Simulation summary

CdHgS2 [P-4m2] (at 4 GPa) was studied in LDA (VWN) (remark: doubtful: the gap is so narrow that the bands may be crossed or inverted), where its calculated smallest direct gap equals 0.087 eV. Within DFT-PBEsol, NaYRuH6 [F-43m] (-2.4% biaxial strain in the (111) plane, other dimensions held) is found to have an energy difference ΔE with respect to the unstrained lattice of 6.149 meV per atom and a direction-averaged in-plane stress σip (positive for tension) of -4.677 GPa. AgCu [P63/mmc] (on the lattice of SnCu) was studied in DFT-PBEsol, where its average DOS within approximately ±0.2 eV of the Fermi level equals 0.300 states/eV per atom, its average vF equals 7.859 10⁵ m/s, its Drude ħω_p (rms average over x, y and z) equals 6.229 eV, its ħω_p,ab equals 5.845 eV, its unscreened plasma frequency along c equals 6.934 eV and its product of resistivity and electron mean free path, averaged over directions equals 12.60 10⁻¹⁶ Ω m². Ga2AlB2Sb5 [Cm] was studied in DFT (LDA), where its mean atomic volume equals 23.3 Å³ per atom. Within DFT-PBEsol, KLi2Sb [R3m] is found to have a calculated smallest direct gap of 0.461 eV. TiCuZnGa [Pmmm] was studied in DFT-PBEsol, where its Poisson's ratio (Voigt–Reuss–Hill average) equals 0.302, its longitudinal wave speed cL in a polycrystal equals 5.315 km s⁻¹, its polycrystalline shear wave velocity equals 2.831 km s⁻¹ and its Debye temperature from elastic constants equals 391.6 K. Within DFT-HSE06, Ta2ZnAl [I4/mmm] (remark: without LO-TO splitting) is found to have a maximum zone-center phonon frequency (no LO-TO splitting) of 309 1/cm. Gd2B [R-3m] was studied in PET-OMat-S (machine-learned potential), where its compression modulus equals 35 GPa. Within Stillinger-Weber (force field), ZnCd3S4 [P63mc] is found to have a mean atomic volume of 23.5 Å³ per atom. TiVPd2Si4 [P4/mmm] was studied in N12, where its average DOS within approximately ±0.2 eV of the Fermi level equals 0.632 states/eV per atom. Within PET-OMat-S (machine-learned potential), CaY2GeO6 [R-3] is found to have a Hill shear modulus of 64.97 GPa, a Hill Young's modulus EH of 163.3 GPa, an elastic stiffness coefficient c11 of 248.2 GPa, an elastic stiffness coefficient c12 of 93.71 GPa, an elastic stiffness coefficient c13 of 35.66 GPa and an elastic stiffness coefficient c33 of 199.7 GPa. Pt2CuLi [Pmmm] was studied in DFT-r2SCAN, where its ρ(300 K) equals 11.6 micro-ohm cm.